Simulation summary

compound	space group	functional	result
La3WO7	Pnma	HSE06	electronic part of the relative permittivity (εel) 4.83; lowest zone-centre optical mode frequency 52 cm-1; wavenumber of the highest vibrational mode at the Brillouin zone center with TO–LO splitting 765 cm-1
CsPN2	C2/c	HSE06	theoretical smallest direct gap 4.79 eV
HoTiFe8Co3	Imm2	r2SCAN	theoretical density 8.16 g cm⁻³; energy relative to the most stable decomposition products 95 meV atom⁻¹; DOS(EF) 0.45 per eV per atom
Cu8Fe2O5(PO4)4	C2/m	r²SCAN+U	average volume per atom 11.9 Å^3/atom